{"formula": "CrV3P4", "sg": "Pm", "case": "-2% (001) biaxial strain", "xc": "DFT (PBEsol)", "E(ε) − E(0) [meV per atom]": 10.50, "mean biaxial stress (tension positive) [GPa]": -6.820}
{"formula": "Sn4Si7C", "sg": "P3m1", "xc": "DFT (r2SCAN)", "volume [Å^3/atom]": 23.2}
{"formula": "ScAl2N3", "sg": "Amm2", "xc": "DFT (PBEsol)", "volume [Å^3/atom]": 11.0}
{"formula": "Ca2Co3Cd", "sg": "R-3m", "case": "↑↑↓ spin order", "xc": "LDA (VWN)", "electronic density of states near the Fermi level (within about 0.2 eV) [states/eV per atom]": 1.457, "spin polarization P close to the Fermi level [%]": 3.91, "largest local magnetic moment (spin contribution) [Bohr magnetons]": 0.751, "energy referenced to the solution from a parallel initial spin alignment [meV per Co atom]": 103.2}